DFT results

Calculations on tetragonal Y2CrAlO6 in P4/mmm, #123 with HSE06 (remark: not the ground state) yield an elastic constant C44 of 112.2 GPa, a largest single-site spin moment (m_max) of 2.445 μ_B, a Poisson's ratio (Hill) of 0.247, a polycrystalline longitudinal sound velocity of 8.359 km s⁻¹, a speed of sound (shear waves, polycrystal) of 4.845 km s⁻¹ and a θD^el of 733.5 K.